{"compound": "SbP (antimony phosphide)", "space_group": "P-1", "system": "sheet, 1 layer", "method": "rVV10", "cleavage energy [J/m^2]": 0.48}
{"compound": "Mo₂SSe₂Te", "space_group": "Cm", "system": "sheet, 2 layers", "method": "r²SCAN+D3(BJ)", "cleavage energy [J/m^2]": 0.44}
{"compound": "PbSnSe₂", "space_group": "R3m", "system": "sheet, 2 layers", "method": "rVV10", "cleavage energy [J/m^2]": 1.16}
{"compound": "AlOCl (aluminum oxychloride)", "space_group": "Pca2₁", "system": "sheet, 1 layer", "method": "r²SCAN+D3(BJ)", "cleavage energy [J/m^2]": 0.17}
{"compound": "orthorhombic silicon diarsenide", "space_group": "Pbam", "system": "sheet, 3 layers", "method": "HSE06+D3", "cleavage energy [J/m^2]": 0.26}
{"compound": "CaS₂C₂O₆F₆", "space_group": "R-3", "system": "sheet, 1 layer", "method": "HSE06+D3", "cleavage energy [J/m^2]": 0.08}
{"compound": "CdI2", "space_group": "P-3m1", "system": "sheet, 1 layer", "method": "MACE-MPA-0+D3(BJ) (machine-learned potential)", "cleavage energy [J/m^2]": 0.22}
{"compound": "Ta₂CSb₂", "space_group": "R-3m", "system": "sheet, 1 layer", "method": "r²SCAN+D3(BJ)", "remark": "doubtful", "cleavage energy [J/m^2]": 0.47}
{"compound": "TaSe2", "space_group": "R-3m", "system": "sheet, 4 layers", "method": "vdW-DF2", "cleavage energy [J/m^2]": 0.29}
{"compound": "Cu₂ZrS₃", "space_group": "P2₁/m", "system": "sheet, 3 layers", "method": "HSE06+D3", "cleavage energy [J/m^2]": 0.34}
{"compound": "Al₂Se₅", "space_group": "C2/m", "system": "sheet, 2 layers", "method": "r²SCAN+D3(BJ)", "cleavage energy [J/m^2]": 0.30}
{"compound": "Ni₅AlSe₂", "space_group": "I4/mmm", "system": "sheet, 3 layers", "method": "rVV10", "remark": "doubtful", "cleavage energy [J/m^2]": 0.51}